Computed values

Formula	Symmetry	Functional	Remark	Maximum zone-center phonon frequency (no LO-TO splitting) [cm-1]
ZrPt6Ag	P4/mmm	PET-OMat-S (machine-learned potential)	without LO-TO splitting	192
Hf6CrSn2	P-62m	MACE-MPA-0 (machine-learned potential)	without LO-TO splitting	196